{"compound": "Hf4SnGe", "space_group": "#124", "system": "(1 0 1) facet, 4.2 Å thick", "method": "HSE", "DOS near EF (about ±0.2 eV) [states/eV per atom]": 0.783}
{"compound": "LaCuGe2", "space_group": "#63", "system": "(0 0 1) facet, 8.4 Å thick", "method": "HSE", "DOS near EF (about ±0.2 eV) [states/eV per atom]": 0.323}
{"compound": "SrMn2C2", "space_group": "#139", "system": "(1 0 0) facet, 5.3 Å thick", "method": "optPBE-vdW", "DOS near EF (about ±0.2 eV) [states/eV per atom]": 0.715, "degree of spin polarisation around EF [%]": -30.85, "maximum local spin moment [μB]": 2.124}
{"compound": "PtNb2S6", "space_group": "#12", "system": "sheet, 2-layer-thick film", "method": "r2SCAN+rVV10", "DOS near EF (about ±0.2 eV) [states/eV per atom]": 0.134}
{"compound": "YPd2Ga", "space_group": "Pnma", "system": "(100) surface, 3.6 Å film", "method": "r²SCAN", "remark": "doubtful", "DOS near EF (about ±0.2 eV) [states/eV per atom]": 0.452}
{"compound": "Zr3Pt2AuAl3", "space_group": "#189", "system": "(10-10) facet, 5.9 Å thick", "method": "r²SCAN", "DOS near EF (about ±0.2 eV) [states/eV per atom]": 0.591}
{"compound": "Ba2Sr2Ca3", "space_group": "P-1", "system": "(001) surface, 17.4 Å film", "method": "HSE", "DOS near EF (about ±0.2 eV) [states/eV per atom]": 1.181}
{"compound": "Ca2Cu2Ga", "system": "(100) film, about 8 Å thick, with Mg for the outermost Ca", "method": "HISS", "DOS near EF (about ±0.2 eV) [states/eV per atom]": 0.397}
{"compound": "TaNbGe", "space_group": "Pnma", "system": "(001) surface, 4.2 Å film", "method": "r2SCAN+SOC", "DOS near EF (about ±0.2 eV) [states/eV per atom]": 0.517}
{"compound": "W2NiB2", "space_group": "#71", "system": "(0 1 0) facet, 6.8 Å thick", "method": "r²SCAN", "remark": "doubtful", "DOS near EF (about ±0.2 eV) [states/eV per atom]": 0.307}
{"compound": "SnTe", "space_group": "P63/mmc", "system": "(11-20) surface, 10.8 Å film", "method": "HSE", "DOS near EF (about ±0.2 eV) [states/eV per atom]": 0.127}
{"compound": "CmAs", "space_group": "#225", "system": "(0 0 1) facet, 8.7 Å thick", "method": "HSE", "DOS near EF (about ±0.2 eV) [states/eV per atom]": 0.077, "degree of spin polarisation around EF [%]": 89.62, "maximum local spin moment [μB]": 6.815}